gaseous Cu(acac)(NCMe)⁻, doublet, rearranged, anion of: (acetonitrile)(acetylacetonato)copper
functional: ωB97X-D3(BJ)
minimum Cu-O distance: 1.961 angstrom
Cu–N separation: 2.795 angstrom